First-principles data

At the r2SCAN, with a core hole level, Ni1 O4 Te1 (space group P2<sub>1</sub>/c) (element: O) shows a mean O 1s core-level binding energy from core-hole calculations of 529.65 eV and a largest O 1s core-level shift between any two sites of 0.84 eV.
According to DFT-HSE06, Gd3YO6 (space group R-3) has a magnetization M of 0.0 μB per atom.
According to a hydrogen-like model (on r2SCAN+rVV10's band mass), hydrogen in an interstitial position in As4 Cd1 In4 S1 (space group R3m) (remark: a hydrogen-like estimate) has an ionisation energy of the defect's deepest level with respect to the closer band edge of 0.00 eV and a depth of the donor charge transition level from the CBM of 0.00 eV.
According to DFT-r2SCAN, Ge2 Si2 Ti5 (space group Pnma) (non-spin-polarized) has a volume per atom of 16 Å3/atom.
According to r2SCAN+rVV10, As2 Pt2 Sr1 (space group P2<sub>1</sub>/c) has a compression modulus of 112 GPa.
At the DFT-r2SCAN level, the (011) surface of Mg15HgTe8S8 (space group C2) shows a surface formation energy of 0.5 J m-2.
At the DFT-r2SCAN level, a (24-1) slab of Li1 Sn1 Te2 (space group C2/c) shows a work function of 4.8 eV.
According to r2SCAN+rVV10, As1 Se2 Te1 (space group P1) has a modulus of rigidity (G) of 6 GPa and a Young's modulus of 14 GPa.
At the r2SCAN+rVV10 level, Ga3 Sb3 Ti10 (space group P-62m) shows an elongation of the Wulff shape of 1, a flatness of the equilibrium crystal shape of 1.11, a percentage of total facet area from the dominant form in the equilibrium morphology of 29 %, an area-weighted mean surface energy from the Wulff construction of 1.93 J m-2, a nanoparticle formation energy (size 5 nm) of -0.301 eV atom⁻¹ and an equilibrium morphology sphericity of 0.97.
At the r2SCAN+rVV10 level, Ca1 Ge1 Se2 (space group Pm) shows a compression modulus of 43 GPa.
At the r2SCAN+rVV10 level, a (010) slab of Cu2 In1 Se3 (space group Cc) shows a surface formation energy of 0.6 J m-2.
According to DFT-r2SCAN, Bi1 Ca1 O6 Sr1 Y1 (space group P2<sub>1</sub>) has a magnetization M of 0.0 μB per atom.